Calculated properties

LiZnF3 (Cmcm), at 16 GPa
functional: DFT-PBE
lattice constant a: 2.791 Å
lattice constant b: 9.099 Å
lattice constant c: 7.142 Å
density: 4.736 g/cm³
mean distance to the nearest neighbour: 1.975 Å
shortest distance from F to its first shell of neighbours: 1.938 Å